{"compound": "Mg2CdZn2Se5", "space_group": "I-4m2", "method": "r2SCAN+D4", "calculated smallest direct gap [eV]": 2.023}
{"compound": "IrRh4In5", "space_group": "P4/mmm", "system": "(101) surface, 12.2 Å film", "method": "HSE06", "density of states within about 0.2 eV of the Fermi level [states/eV per atom]": 0.352}
{"compound": "Sc2Zr3Zn2", "space_group": "R3m", "system": "(11-20) slab, thickness t = 7.2 Å", "method": "PBEsol", "work function [eV]": 3.89}
{"compound": "ZrS2", "space_group": "R-3m", "system": "2D slab, 4-layer-thick film", "method": "SevenNet-l3i5+D3(BJ) (machine-learned potential)", "cleavage energy [J/m²]": 0.40}
{"compound": "Mg6RhPt", "space_group": "C2/m", "system": "neutral Rh vacancy, 32-atom cell", "method": "PBEsol", "density of states within about 0.4 eV of the Fermi level [states/eV per atom]": 0.374}
{"compound": "LaSF", "space_group": "P-6m2", "system": "(11-20) slab, thickness t = 4.1 Å", "method": "HSE06", "mean distance to the nearest neighbour [Å]": 2.507, "distance between the film's outermost nuclei [Å]": 2.927, "shortest distance between two atoms [Å]": 2.309}
{"compound": "NiCu2Al", "space_group": "I-4m2", "system": "(100) surface, 7.2 Å film", "method": "MS-PBEl", "work function [eV]": 4.47}
{"compound": "Pt2Se3Te", "space_group": "Pm", "system": "Bi_{Te}, 1 of 4 replaced", "method": "BEEF-vdW", "density of states within about 0.4 eV of the Fermi level [states/eV per atom]": 0.286}